Simulation summary

Ag₂BaAs₂ (space group I4/mmm)
functional: r²SCAN
remark: without LO-TO splitting
highest phonon wavenumber at q = 0 (without LO–TO splitting): 183 cm-1

ZnCu₂Ni (space group Fm3̄m)
functional: PBEsol
remark: without LO-TO splitting
highest phonon wavenumber at q = 0 (without LO–TO splitting): 249 cm-1

A15 Cr₃Si
functional: PBEsol
remark: without LO-TO splitting
highest phonon wavenumber at q = 0 (without LO–TO splitting): 426 cm-1

Cr3Si-type SnMo₃, biaxially strained by +1.6% in the (110) plane, cell otherwise fixed
functional: r²SCAN
remark: without LO-TO splitting
highest phonon wavenumber at q = 0 (without LO–TO splitting): 230 cm-1